Computed values

With GGA-PBEsol, we obtain for CGe₄Sn (I-4m2) (+1.5% biaxial strain in the (001) plane) (remark: doubtful: the average over energy may be far from the value at the Fermi level itself, and can even change the other way) a D(E) averaged from about 0.2 eV below to about 0.2 eV above EF of 0.245 states/eV per atom.
With r2SCAN+SOC, we obtain for B1 AsIn (+2% biaxial strain in the (001) plane, other dimensions held) a D(E) averaged from about 0.2 eV below to about 0.2 eV above EF of 0.568 states/eV per atom, an average Fermi velocity of 7.475 10⁵ m/s, a strain energy of 9.884 meV per atom and an average in-plane stress (tensile positive) of 3.213 GPa.
Calculations on HfMoNb₂ (P4/mmm) (+3% shear strain between [001] and [100]) with rMS-RPBEl yield a D(E) averaged from about 0.2 eV below to about 0.2 eV above EF of 1.197 states/eV per atom, an average Fermi velocity of 4.250 10⁵ m/s, a strain energy of 1.873 meV per atom and a shearing stress of 1.171 GPa.
Calculations on CaNi₂P₄ (I4/mmm) with HSE yield a D(E) averaged from about 0.2 eV below to about 0.2 eV above EF of 0.151 states/eV per atom.
With HSEsol, we obtain for Sc₂Zn₃Zr (P4/mmm) a D(E) averaged from about 0.2 eV below to about 0.2 eV above EF of 0.520 states/eV per atom.
With GGA-PBEsol, we obtain for Ge₂SiSn₅ (Cmm2) (+3% biaxial strain in the (001) plane) a D(E) averaged from about 0.2 eV below to about 0.2 eV above EF of 0.139 states/eV per atom, a strain energy of 12.61 meV per atom and an average in-plane stress (tensile positive) of 2.034 GPa.
With GGA-PBEsol, we obtain for AlNi (Pmmn) a D(E) averaged from about 0.2 eV below to about 0.2 eV above EF of 0.589 states/eV per atom and an average Fermi velocity of 4.398 10⁵ m/s.
With r²SCAN, we obtain for Cu (+3.6% shear strain between [001] and [110]) a D(E) averaged from about 0.2 eV below to about 0.2 eV above EF of 0.285 states/eV per atom, an average Fermi velocity of 11.40 10⁵ m/s, a ħω_p (directional average) of 9.301 eV, a ρ × λ (directional average) of 6.530 10⁻¹⁶ Ω m², a strain energy of 4.147 meV per atom and a shearing stress of 3.317 GPa. In experiments on unstrained Cu (Fm-3m), the plasma energy is 9.3 eV (bulk).
Calculations on As₂Ba₂MnO₂Zn₂ (I4/mmm) (-0.5% biaxial strain in the (001) plane) with TM yield a D(E) averaged from about 0.2 eV below to about 0.2 eV above EF of 0.218 states/eV per atom, a spin polarization near the Fermi level of -58.46 % and a largest local magnetic moment (spin contribution) of 4.251 Bohr magnetons.
Calculations on LuCuSn (P63/mmc) with HSE12s+SOC yield a D(E) averaged from about 0.2 eV below to about 0.2 eV above EF of 0.227 states/eV per atom.
Calculations on Mg2Rh3In (Cmmm) with HSE yield a D(E) averaged from about 0.2 eV below to about 0.2 eV above EF of 0.314 states/eV per atom, a G_Hill of 77.10 GPa, a Young's modulus (Voigt–Reuss–Hill average) of 196.2 GPa, a polycrystalline Poisson's ratio ν (Hill average) of 0.272, a longitudinal sound speed in the polycrystalline material of 5.364 km/s and a transverse sound velocity vt of the polycrystalline aggregate of 3.000 km/s.
With DFT-LDA, we obtain for B₆GaTi₂ (R-3m) a D(E) averaged from about 0.2 eV below to about 0.2 eV above EF of 0.203 states/eV per atom.
With r2SCAN+D3(BJ)+SOC, we obtain for AuInSn (P42/mmc) a D(E) averaged from about 0.2 eV below to about 0.2 eV above EF of 0.310 states/eV per atom.
Calculations on CY₂ (Cmcm) with HSE yield a D(E) averaged from about 0.2 eV below to about 0.2 eV above EF of 0.548 states/eV per atom.
With r2SCAN+rVV10, we obtain for CrNbTa (Imma) a D(E) averaged from about 0.2 eV below to about 0.2 eV above EF of 0.488 states/eV per atom.
Calculations on L12 InPt₃ (Pm-3m) with DFT-LDA yield a D(E) averaged from about 0.2 eV below to about 0.2 eV above EF of 0.724 states/eV per atom and an average Fermi velocity of 4.085 10⁵ m/s.